compound; case; theory; remark; result
saddle-point configuration for an inward H hop at the Al-terminated Al3Ta(110) surface; most weakly bound H adatom at a coverage of 10.0 atoms/nm² (7 per cell), the rest remaining adsorbed, between its most stable surface site and its most stable subsurface site within 2.15 Å of the surface; rev-vdW-DF2; -; "ν⊥(H) (lower of two modes perpendicular to the path, fixed host) 809 cm⁻¹; H local vibrational mode (LVM) frequency, higher of two normal to the migration path, host frozen 1832 cm⁻¹"
TS geometry for migration of atomic hydrogen into Rh(111); most weakly bound H adatom at a coverage of 10.6 atoms/nm² (6 per cell), the rest remaining adsorbed, between its most stable surface site and its most stable subsurface site within 2.15 Å of the surface; rev-vdW-DF2; -; "ν⊥(H) (lower of two modes perpendicular to the path, fixed host) 1567 cm⁻¹; H local vibrational mode (LVM) frequency, higher of two normal to the migration path, host frozen 1647 cm⁻¹"
saddle-point configuration for an inward H hop at the Al-terminated RuAl(100) surface; most weakly bound H adatom at a coverage of 9.8 atoms/nm² (7 per cell), the rest remaining adsorbed, between its most stable surface site and its most stable subsurface site within 2.15 Å of the surface; rev-vdW-DF2; -; "ν⊥(H) (lower of two modes perpendicular to the path, fixed host) 1366 cm⁻¹; H local vibrational mode (LVM) frequency, higher of two normal to the migration path, host frozen 1969 cm⁻¹"
interstitial hydrogen just below the molybdenum (110) surface; hydrogen overlayer of 10.7 atoms/nm² (6 per cell), most loosely bound atom at its most stable interstitial site within a depth of 2.15 Å, others left adsorbed; rev-vdW-DF2; -; "lowest of three vibrational eigenfrequencies with only the H atom free to move 1042 cm⁻¹; middle of the three vibrational frequencies of H (host atoms fixed) 1412 cm⁻¹; vibrational wavenumber of H in the frozen host (highest of its three modes) 1443 cm⁻¹"
subsurface H interstitial in NiAl(110) (Al/Ni termination); H areal density 1.4 nm⁻², energetically preferred site in the top 2.15 Å of the solid; rev-vdW-DF2; -; "lowest of three vibrational eigenfrequencies with only the H atom free to move 610 cm⁻¹; middle of the three vibrational frequencies of H (host atoms fixed) 663 cm⁻¹; vibrational wavenumber of H in the frozen host (highest of its three modes) 1624 cm⁻¹"
one additional H atom incorporated in an amorphous Ti42Si8N50 matrix; in one cell, at the most stable site, with nearby atoms Si 1.50, Ti 2.19, N 2.40 Å away; r²SCAN; a learned potential made the glass; "vibration frequency of the softest of the three hydrogen modes in a static host 760 cm⁻¹; H vibrational frequency (host atoms fixed, middle of three modes) 938 cm⁻¹; vibrational frequency ν_max of H (highest of 3 modes, fixed host) 2074 cm⁻¹"
interstitial hydrogen just below the iridium (100) surface; H areal density 1.7 nm⁻², energetically preferred site in the top 2.15 Å of the solid; rev-vdW-DF2; the real surface reconstructs, unlike this one; "lowest of three vibrational eigenfrequencies with only the H atom free to move 505 cm⁻¹; middle of the three vibrational frequencies of H (host atoms fixed) 510 cm⁻¹; vibrational wavenumber of H in the frozen host (highest of its three modes) 936 cm⁻¹"
saddle-point configuration for an inward H hop at the Si-terminated TaSi2(10-12) surface; 1.0 hydrogen atoms nm⁻², on the path linking the energetically preferred shallow (≤ 2.15 Å) and deeper (2.15–4.3 Å) subsurface positions; rev-vdW-DF2; -; "ν⊥(H) (lower of two modes perpendicular to the path, fixed host) 460 cm⁻¹; H local vibrational mode (LVM) frequency, higher of two normal to the migration path, host frozen 2143 cm⁻¹"
atomic hydrogen on Ru(0001); weakest-bound of 9 H_ads per cell (15.7 nm⁻²), lowest-energy site, the rest coadsorbed; rev-vdW-DF2; -; "lowest of three vibrational eigenfrequencies with only the H atom free to move 837 cm⁻¹; middle of the three vibrational frequencies of H (host atoms fixed) 840 cm⁻¹; vibrational wavenumber of H in the frozen host (highest of its three modes) 1140 cm⁻¹"
interstitial hydrogen just below the niobium (110) surface; H areal density 1.6 nm⁻², energetically preferred site in the top 2.15 Å of the solid; rev-vdW-DF2; -; "lowest of three vibrational eigenfrequencies with only the H atom free to move 1025 cm⁻¹; middle of the three vibrational frequencies of H (host atoms fixed) 1367 cm⁻¹; vibrational wavenumber of H in the frozen host (highest of its three modes) 1543 cm⁻¹"
interstitial hydrogen just below the aluminum (111) surface; H areal density 2.0 nm⁻², energetically preferred site in the top 2.15 Å of the solid; rev-vdW-DF2; -; "lowest of three vibrational eigenfrequencies with only the H atom free to move 702 cm⁻¹; middle of the three vibrational frequencies of H (host atoms fixed) 704 cm⁻¹; vibrational wavenumber of H in the frozen host (highest of its three modes) 824 cm⁻¹"
atomic H on the Si-terminated C54-TiSi2(111) surface; axes a < b < c, 1.5 H atoms/nm², most stable site; rev-vdW-DF2; the clean surface is partly reconstructed; "lowest of three vibrational eigenfrequencies with only the H atom free to move 500 cm⁻¹; middle of the three vibrational frequencies of H (host atoms fixed) 995 cm⁻¹; vibrational wavenumber of H in the frozen host (highest of its three modes) 1400 cm⁻¹"
one additional H atom incorporated in an amorphous Ti60Ni40 matrix; in one cell, at the highest saddle of the easiest endless path, with nearby atoms Ni 1.59, Ti 1.87, Ti 1.97, Ti 1.97 Å away; r²SCAN; "a learned potential made the glass; no mode is imaginary here, as the unstable one also moves the host"; "vibration frequency of the softest of the three hydrogen modes in a static host 78 cm⁻¹; H vibrational frequency (host atoms fixed, middle of three modes) 1061 cm⁻¹; vibrational frequency ν_max of H (highest of 3 modes, fixed host) 1691 cm⁻¹"
transition state for diffusion of H into the ferromagnetic Co(0001) surface; 2.1 × 10¹⁴ H atoms/cm², between the preferred adsorption site and the preferred site up to 2.15 Å below the surface; rev-vdW-DF2; -; "ν⊥(H) (lower of two modes perpendicular to the path, fixed host) 1614 cm⁻¹; H local vibrational mode (LVM) frequency, higher of two normal to the migration path, host frozen 1620 cm⁻¹"
subsurface interstitial H under the Al/Ir-terminated IrAl(110) surface; the most weakly bound atom of an adsorbed layer of 9.8 H atoms/nm² (5 per cell), with the others left on the surface, most stable site up to 2.15 Å deep; rev-vdW-DF2; -; "lowest of three vibrational eigenfrequencies with only the H atom free to move 973 cm⁻¹; middle of the three vibrational frequencies of H (host atoms fixed) 1062 cm⁻¹; vibrational wavenumber of H in the frozen host (highest of its three modes) 1270 cm⁻¹"
interstitial H atom beneath the Al3Ti(110) surface with Al termination; H areal density 1.4 nm⁻², energetically preferred site in the top 2.15 Å of the solid; rev-vdW-DF2; -; "lowest of three vibrational eigenfrequencies with only the H atom free to move 499 cm⁻¹; middle of the three vibrational frequencies of H (host atoms fixed) 791 cm⁻¹; vibrational wavenumber of H in the frozen host (highest of its three modes) 1230 cm⁻¹"